r2SCAN run on Au on Si's site near the interface of SiO2 on Si0.75Ge0.25(001) strained to Si, at a depth of 3.6 Å in the Si0.75Ge0.25 from interface 1 (remark: one site in one model; one charge is only metastable) finished: (+1/0) charge transition level above the VBM of Si0.75Ge0.25 = -0.23 eV, (-1/-2) charge transition level above the VBM of Si0.75Ge0.25 = 0.92 eV